Compound, Symmetry, System, Functional, Remark, Result
amorphous InGaZnO₄, -, "O atom (bonded to 3 In; 2.93 Å from the defect) at an O vacancy with one H 4.0 Å away (charge -1; as H on metal; the missing O was bonded to 1 In, 1 Ga and 1 Zn; the metals nearest to the vacant site are Ga at 1.4 Å, In at 1.7 Å, Zn at 2.2 Å, Zn at 3.3 Å and In at 3.5 Å)", DFT-r2SCAN, "such values missed their lab check; a learned potential made the glass; metals trap two of the electrons, and in HSE06 such forms are almost never as stable as charge +1", ¹⁷O quadrupole coupling C_Q (eQV_zz/h) 6.58 MHz; quadrupolar asymmetry 0.54
amorphous Ga₂O₃, -, "O atom (bonded to 3 Ga; 2.79 Å from the defect) at an O vacancy (charge +2; the missing O was bonded to 3 Ga; nearest metals Ga at 1.8 Å, Ga at 2.5 Å, Ga at 2.5 Å, Ga at 2.5 Å and Ga at 3.1 Å)", LAK on r2SCAN geometries, such values missed their lab check; a learned potential made the glass; includes a lasting rearrangement of the glass, ¹⁷O quadrupole coupling C_Q (eQV_zz/h) 4.96 MHz
the reaction Co(CO)2(NO)* → Co(CO)2* + NO* on Co(0001), -, -, RPBE//rev-vdW-DF2, a ligand is bound by another atom than usual, forward activation barrier from the adsorbed reactant 0.03 eV
Ru2Al3, I4/mmm, "Rh migration by the vacancy mechanism, starting from Rh on Al's site and a vacancy of Al, whose lowest pair has Rh moved to Ru's site, rich limits set by the pure elements or spontaneous vacancies, ignoring other compounds", DFT-r2SCAN, this method missed its lab check; an upper bound; diffusion in real samples may be far faster, Ru-rich activation energy for diffusion via equilibrium vacancies 2.76 eV; Al-rich activation energy for diffusion via equilibrium vacancies 4.03 eV
hexagonal La2O3, P-3m1, "F on O's site next to N on O's site, charge -1, spin 1/2, on the O site with 6 La at a mean 2.73 Å and the O site with 4 La at a mean 2.39 Å, about Cs symmetry, nucleus: O with 4 La at 2.32 to 2.46 Å, 2.46 Å from the atom with the most spin, mean of 2 alike", DD-PBE0 on HSE06 geometries, "this charge is never the stable one; the defect's images may have set the spin's place; the sign means little, as η is near 1", ¹⁷O quadrupolar coupling constant C_Q 1.04 MHz
bare Si(001) slab with the (2×1) reconstruction, -, "band of the scissor of NH2 bonded to Si (one mode per cell) at the reacting site after the step NH3(g) → NH2* + H* (at the two atoms of one dimer (bare Si and bare Si)), 2.4 nm² per periodic cell", r2SCAN+rVV10, not checked against measurements; the product may have lower forms, IR intensity per cell with the field normal to the surface 43 km/mol
monoclinic HfO2, P21/c, "Al on Hf's site next to Sn on Hf's site, in its lowest form at each charge", DFT-r2SCAN, not checked against measurements, "trace of the relaxation volume tensor for q = -1, E_F at the VBM -2.3 Å^3; relaxation volume ΔV_rel of the -1 charge state, Fermi energy at the conduction band edge -3.1 Å^3; slope of defect formation energy vs. (001) biaxial tensile strain, charge state -1, Fermi level at VBM 183 meV/%; strain derivative of the defect formation energy under uniaxial tension along [100], charge state -1, Fermi level at the VBM -18 meV/%"
the reaction CCHCHCHC* → CHCHC* + CHC* on Ir(100), -, -, RPBE//rev-vdW-DF2, -, forward activation barrier from the adsorbed reactant 1.20 eV
N vacancy with added Cl near the interface of Si₃N₄ on the polar faces of Al₀.₂₅Ga₀.₇₅N, -, 1.2 Å into the a-Si₃N₄ layer from interface 1 with the (0001) metal face of Al₀.₂₅Ga₀.₇₅N, HISS, one site in one model; includes a wider rearrangement of the stack; not checked against measurements, "Cl binding energy at fixed charge state q = 0 (free-atom reference, positive = bound) 1.65 eV; chlorine binding energy referenced to the isolated atom in the n-type limit (Fermi energy at the CBM of Al₀.₂₅Ga₀.₇₅N, positive if favorable) 0.68 eV"
the product complex of the gas-phase protolysis Rh(Me-amd)(CO)2 + N2H4 → Rh(NH2NH)(CO)2 + HMe-amd, -, "singlet; HMe-amd: N,N'-dimethylacetamidine, Me-amd: N,N'-dimethylacetamidinate", ωB97X-D3(BJ), -, molar entropy at 298 K and 1 bar referenced to the isolated reactants -169.3 J/(mol K); Hirshfeld charge of the first reactant fragment 0.14 e
wurtzite BeO, P63mc, "Ga migration by the interstitial mechanism, path: the lowest for long-range travel within one plane, charge +3", DFT-PBEsol, not checked against measurements, "lowest principal value of the migration dipole tensor, P_saddle − ⟨P_ground⟩ with the ground state averaged over its orientations (positive when it dilates the lattice) 0.4 eV; middle principal value of the elastic dipole difference between the transition state and the orientational average of the ground state, positive for expansion 3.0 eV; largest principal value of the saddle-point elastic dipole tensor relative to the orientationally averaged ground-state dipole tensor (positive for lattice expansion) 6.5 eV"
tetragonal WSi₂, "I4/mmm, No. 139", "He bound to the Si vacancy, V_Si-trapped He, 9 Si/5 W coordination, V_Si formation counted, referenced to He(g) and pure Si", DFT-r2SCAN, not checked against measurements; vacancy energies converge slowly with the cell's size in this crystal, solution energy E_sol excluding zero-point energy 3.94 eV; zero-point-corrected energy of solution ΔE_sol 4.04 eV
amorphous oxide of In and Zn in the atomic ratio 1:5, -, "In atom (bonded to 5 O at 2.06 to 2.21 Å), defect-free, melt-quenched sample 6", r2SCAN with semicore states, "such values missed their lab check, which had only other elements; a learned potential made the glass; the sign means little, as η is near 1", nuclear quadrupole interaction constant C_Q(¹¹⁵In) 192 MHz
wurtzite AlN, "P6₃mc, No. 186", "O–B complex (O(N)–B(Al)), q = -1, point group C1, approximately Cs", PBEsol at r2SCAN's lattice, -, mean B–N distance (defect B to 3 N neighbours) 1.650 Å; mean O–Al distance (defect O to 3 Al neighbours) 1.826 Å
aqueous-phase Si–O bond scission in the SiO₂ cluster model Si(OSiH₃)₂(OH)-OH by HF in the presence of HCl, -, "3 additional explicit water molecules, 1 M preassociated etchant, associative pathway", ωB97M-V/C-PCM//B3LYP-D4, this method missed its lab check, "effective activation Gibbs energy at 25 °C (maximum rise above the lowest preceding minimum, reactants included) 61.1 kJ mol⁻¹; log10 of the pseudo-first-order Eyring rate constant per bond in s⁻¹ at 25 °C and 1 mol/L preassociated etchant 2.1"
the reaction Ta(CH3)3Cl2* → Ta(CH3)2Cl2* + CH3* on Si-terminated TaSi2(10-12) precovered with 7.9 Cl per nm², -, 1.53 nm² cell, r2SCAN+rVV10//rev-vdW-DF2, "the same calculation in rev-vdW-DF2 missed its lab check on clean surfaces' barriers; the surface itself rearranges; counts from the reactant's rearranged layer; the top may be too high, as its layer is in a higher form than the reactant's; may include a further rebuilding of the surface; DFT didn't follow the whole path", saddle-point energy with respect to the gaseous reactant 0.58 eV
a shorted capacitor of polar (Pca21) ZrO2 (001) between W(110) electrodes, -, "8 cation planes thick, bcc W strained to fit the film, abrupt single-domain model, polarization counted from cubic fluorite, with 1 O added for each outermost cation at its top interface, polarized toward the top interface", r2SCAN+rVV10, not checked against measurements, "polarisation perpendicular to the film for its central atomic structure at E = 0, relative to Fm-3m fluorite 50.6 μC cm⁻²; electric displacement at the centre of the film 50.0 μC cm⁻²; out-of-plane lattice strain in the center of the film relative to bulk under the same in-plane strain 0.1 %; average out-of-plane polar cation–anion displacement in the bulk 0.29 Å"
(0001) face of β-Si₃N₄ bearing 6.0 NH₂ and 6.0 NH per 100 Å², -, "reaction N-Zr(C5H5)(NH2)(NMe2)* + NH3 → N-Zr(C5H5)(NH2)2* + HNMe2 (co-reactant's ligand exchange; following N-H* + ZrCp(NMe2)3 → N-Zr(C5H5)(NMe2)2* + HNMe2 and then N-Zr(C5H5)(NMe2)2* + NH3 → N-Zr(C5H5)(NH2)(NMe2)* + HNMe2; the grafted Zr is bonded to one NH of the surface), A_cell = 1.50 nm²", transition-state theory on HSE06-D3(BJ)//r2SCAN+rVV10 with a ωB97M-V cluster correction, r2SCAN+rVV10 missed its lab check on barriers, "lg(r/s⁻¹) per vacant site for reaction from the gas phase at 100 °C and 1 Torr -5.5; lg(r/s⁻¹) per vacant site for reaction from the gas phase at 200 °C and 1 Torr -3.8; lg(r/s⁻¹) per vacant site for reaction from the gas phase at 300 °C and 1 Torr -2.6; lg(r/s⁻¹) per vacant site for reaction from the gas phase at 400 °C and 1 Torr -1.8; base-10 log of the elementary-step rate constant, in s⁻¹, from the adsorbed initial state at 100 °C -0.1; base-10 log of the elementary-step rate constant, in s⁻¹, from the adsorbed initial state at 200 °C 2.6"
C, Fd-3m, "Ca on C's site, charge +2, 2 unpaired electrons, no free-carrier scattering, 1e20 defects/cm³", r2SCAN + T-matrix and Boltzmann transport, "this method missed its lab check on dopants that give free carriers; leaves out scattering by the defect's spin or reorientation; may not be converged in the phonon mesh; rough, as its spin state depends on the k-points", lattice thermal conductivity κ_L at 300 K in the mass-only approximation for defect scattering 807 W/m-K; LTC at 300 K with the defect modelled solely by changes in interatomic force constants 489 W/m-K
amorphous In-Ga-Zn-O (In:Ga:Zn = 2:1:3), -, "Zn atom (with a share of the trapped electrons; neighbours O at 2.01, 2.05 and 2.17 Å; nearest metal In at 2.77 Å; 4.71 Å from the defect) at interstitial H (charge -1; as a hydroxyl; nearest metals Zn at 2.2 Å, In at 2.4 Å, In at 2.6 Å, Zn at 2.7 Å and Zn at 2.8 Å)", r2SCAN ΔSCF, "not checked against measurements; a learned potential made the glass; it may ionize in a larger cell; metals trap two of the electrons, and in HSE06 such forms are almost never as stable as charge +1; without the cell's charged background, about 0.2 eV higher per unit of positive charge", Zn 2p core-level binding energy shift relative to the Zn average in the defect-free film -0.33 eV
reaction MoH(Cp)* → MoH* + (Cp)* on Mo/Si-terminated tetragonal MoSi2(110), -, -, rev-vdW-DF2, this method missed its lab check; the saddle has no imaginary mode on a rigid slab, forward activation barrier from the adsorbed reactant 2.76 eV
"Hf₀.₅Zr₀.₅O₂, polar orthorhombic phase (Pca21)", -, "on a (011) polar-phase template at -2% epitaxial strain, in its own energetically favored orientation, one Hf₁₆Zr₁₆O₆₄ quasirandom configuration", DFT-PBEsol, not checked against measurements, shortest lattice parameter of the pseudocubic cell 5.042 Å; middle pseudocubic lattice parameter 5.049 Å; length of the longest pseudocubic cell edge 5.137 Å
ceria (CeO₂), -, Cr dopant on a Ce site (Cr(Ce)), DFT-r2SCAN, this charge state isn't settled, QTAIM charge of the Cr atom with the defect in the -2 charge state 1.91 e
diffusion of the pair of substitutional Co and a vacancy on Al sites along the Σ3 (111)[1-10] symmetric tilt grain boundary in CsCl-type IrAl, -, -, DFT-r2SCAN, not checked against measurements; the defect probably lies lower away from the boundary; its electronic state is unsure, E_seg relative to the same defect in bulk IrAl (negative = bound) 2.28 eV
α-cristobalite SiO2(101) with 4.9 single silanols per nm², -, "band of the torsion of OH bonded to Hf (the higher in wavenumber of 2 such; one mode per cell) at the reacting site after the step O-Hf(C5H5)(NMe2)(OH)* + H2O → O-Hf(C5H5)(OH)2* + HNMe2 (earlier: HfCp(NMe2)3 binds at O-H and loses NMe2 as HNMe2, then H2O replaces the grafted group's NMe2 with OH, releasing HNMe2), 1.6 nm² cell", r2SCAN+rVV10, "not checked against measurements; the product may have lower forms; less sure, as it couples to atoms that were held", IR intensity per cell with the field normal to the surface 62 km/mol
amorphous oxide of In and Zn in the atomic ratio 1:2, -, "Zn atom (with a share of the trapped electrons; neighbours O at 1.90, 2.03 and 2.09 Å; nearest metal Zn at 2.43 Å; 2.95 Å from the defect) at interstitial H (charge -1; as a hydroxyl; nearest metals Zn at 2.5 Å, Zn at 2.5 Å, In at 2.7 Å, In at 2.9 Å and Zn at 3.0 Å)", DFT-r2SCAN, "not checked against measurements; a learned potential made the glass; it may ionize in a larger cell; metals trap two of the electrons, and in HSE06 such forms are almost never as stable as charge +1; includes a lasting rearrangement of the glass; without the cell's charged background, about 0.2 eV higher per unit of positive charge; with the core hole its sign may differ", "initial-state Zn 1s core-level shift (CLS) from the mean Zn binding energy in the defect-free film 0.64 eV; ΔE_B(Zn 1s, initial state) with respect to the same site in the defect-free cell 0.35 eV"
amorphous In-Ga-Zn oxide (In:Ga:Zn = 2:3:1), -, "Ga atom (neighbours O at 1.85, 1.86, 1.93 and 1.94 Å; H at 1.87 Å; nearest metal Zn at 2.86 Å; 1.87 Å from the defect) at interstitial H (charge -1; as H on metal; nearest metals Ga at 1.9 Å, In at 1.9 Å, Ga at 3.0 Å, Ga at 3.2 Å and Ga at 3.3 Å)", LAK ΔSCF on r2SCAN geometries, "not checked against measurements; a learned potential made the glass; usually not the lowest form at this charge; without the cell's charged background, about 0.2 eV higher per unit of positive charge", Ga 2p core-level binding energy shift relative to the Ga average in the defect-free film -0.08 eV
hydrogen diffusion along the CSL heterointerface of Mo(110) and N-terminated TiN(111), -, "commensurate 14:13 interface supercell, rotated 0.8°, TiN strained 0.2%/-2.7%", DFT-r2SCAN, this method missed its lab check; an idealized interface, E(substitutional H) − E(most stable H state there) 1.09 eV; excess energy of H on an interstitial site over the most favorable H configuration there 0.00 eV
corundum (Al₂O₃), -, "Ni dopant on an Al site (Ni(Al)), charge -1, spin 1, about C3 symmetry, nucleus: Al with 6 O at 1.81 to 1.99 Å, 3.21 Å from the atom with the most spin, mean of 3 alike", DFT-HSE06, the isotropic part lacks core polarization, smallest-magnitude principal component of A(²⁷Al) 0.31 MHz; intermediate-magnitude principal component of A(²⁷Al) -1.15 MHz; largest-magnitude principal component of A(²⁷Al) -1.40 MHz
V_O + 2 F near the a-La₂O₃/a-HfO₂ interface, -, 0.5 Å into the a-HfO₂ from interface 1, TASK, one site in one model; the glass itself may hold the carrier; includes a wider rearrangement of the stack; involves a charge at which the stack's own anions bond to each other; its depth differs with its charge; the same calculation in HSE06 missed its lab check, "ε(+3/+2) − E_VBM, a-La₂O₃ 0.24 eV; ε(+2/0) − E_VBM, a-La₂O₃ 0.21 eV"
gaseous Si2Br6, -, name: hexabromodisilane, binary-encounter-Bethe (BEB) theory on G0W0 levels//ωB97X-D3(BJ), this method missed its lab check, total electron-impact ionization cross section at the peak 31.0 Å²
GaF₃(011̄2) surface at a six-coordinate site, -, "reaction Ga* + 3 F* + Si(CH3)3(OCH3)(g) → Ga vacancy + GaF2(OCH3)(g) + SiF(CH3)3(g) at a top Ga atom (originally bonded to 6 F), 2.01 nm² slab cell", rev-vdW-DF2//r2SCAN+rVV10, r2SCAN+rVV10 missed its lab check on which materials etch, overall reaction energy per atom removed 3.30 eV